Calculated properties

At the r2SCAN+rVV10 level, SbP2 (C2/m) shows a lattice strain on going from bulk to free-standing monolayer of 0.3 %, an interlayer d-spacing of the bulk of 5.44 angstrom and a min. interlayer contact length of 3.59 angstrom.
According to r2SCAN+rVV10, In2ZrNb2S6 (R32) has a lattice strain on going from bulk to free-standing monolayer of 0.0 %, an interlayer d-spacing of the bulk of 8.09 angstrom and a min. interlayer contact length of 3.51 angstrom.
At the r2SCAN+rVV10 level, Ca2Al2Se5 (P-3m1) shows a lattice strain on going from bulk to free-standing monolayer of 0.0 %, an interlayer d-spacing of the bulk of 16.67 angstrom and a min. interlayer contact length of 4.02 angstrom.
At the r2SCAN+rVV10 level, YBiSe3 (R3m) shows a lattice strain on going from bulk to free-standing monolayer of 0.2 %, an interlayer d-spacing of the bulk of 9.68 angstrom and a min. interlayer contact length of 3.76 angstrom.
According to r2SCAN+rVV10, Rh3SBr7 (P3m1) has a lattice strain on going from bulk to free-standing monolayer of -0.3 %, an interlayer d-spacing of the bulk of 5.89 angstrom and a min. interlayer contact length of 3.68 angstrom.